Simulation summary

| Formula | Space group | Functional | Result |
|---|---|---|---|
| AlFeV2 | I4/mmm | DFT (r2SCAN) | V 3d electron count per atom (filled states) 4.0; vanadium 3d band centre (filled states only, Fermi level at zero) -1.54 eV; Fe 3d electron count per atom (filled states) 6.8; iron 3d band centre (filled states only, Fermi level at zero) -2.79 eV; Al 3p electron count per atom (filled states) 2.7; aluminum 3p band centre (filled states only, Fermi level at zero) -3.05 eV |
| Zr3NiBi | P21/m | DFT (r2SCAN) | Zr 4d electron count per atom (filled states) 3.1; zirconium 4d band centre (filled states only, Fermi level at zero) -1.81 eV; Ni 3d electron count per atom (filled states) 8.7; nickel 3d band centre (filled states only, Fermi level at zero) -2.62 eV; Bi 6s electron count per atom (filled states) 1.6; bismuth 6s band centre (filled states only, Fermi level at zero) -11.73 eV |
| AuHf3Pt2Zn3 | P-62m | DFT (r2SCAN) | Hf 5d electron count per atom (filled states) 3.2; hafnium 5d band centre (filled states only, Fermi level at zero) -2.77 eV; Pt 5d electron count per atom (filled states) 8.9; platinum 5d band centre (filled states only, Fermi level at zero) -4.25 eV; Au 5d electron count per atom (filled states) 9.6; gold 5d band centre (filled states only, Fermi level at zero) -5.42 eV |
| Cl6HgLiPa | P-31c | r²SCAN+rVV10 | Hg 5d electron count per atom (filled states) 10; normalized first moment of the occupied Hg 5d projected density of states about the VBM -3.68 eV; Pa 6d electron count per atom (filled states) 2.5; Pa 5f electron count per atom (filled states) 1.6; normalized first moment of the occupied Pa 5f projected density of states about the VBM -2.74 eV; Cl 3p electron count per atom (filled states) 5.3 |
| CuFeNa2O4 | P2/m | r²SCAN+U | Cu 3d electron count per atom (filled states) 9.0; normalized first moment of the occupied Cu 3d projected density of states about the VBM -4.89 eV; Fe 3d electron count per atom (filled states) 5.7; normalized first moment of the occupied Fe 3d projected density of states about the VBM -5.70 eV; O 2p electron count per atom (filled states) 5.2; normalized first moment of the occupied O 2p projected density of states about the VBM -2.68 eV |
| Ag2CaF8Rh | P2/m | DFT (r2SCAN) | Ag 4d electron count per atom (filled states) 9.7; silver 4d band centre (filled states only, Fermi level at zero) -1.78 eV; Rh 4d electron count per atom (filled states) 6.9; rhodium 4d band centre (filled states only, Fermi level at zero) -2.34 eV; F 2p electron count per atom (filled states) 5.6; fluorine 2p band centre (filled states only, Fermi level at zero) -4.32 eV |
| MgNScY2 | P4/mmm | DFT (r2SCAN) | Y 4d electron count per atom (filled states) 2.2; yttrium 4d band centre (filled states only, Fermi level at zero) -1.57 eV; Sc 3d electron count per atom (filled states) 1.7; scandium 3d band centre (filled states only, Fermi level at zero) -1.80 eV; N 2p electron count per atom (filled states) 4.2; nitrogen 2p band centre (filled states only, Fermi level at zero) -3.87 eV |
| Hf2NiPdSn2 | Pm | DFT (r2SCAN) | Sn 5s electron count per atom (filled states) 1.3; normalized first moment of the occupied Sn 5s projected density of states about the VBM -7.95 eV; Sn 5p electron count per atom (filled states) 3.1; normalized first moment of the occupied Sn 5p projected density of states about the VBM -2.84 eV |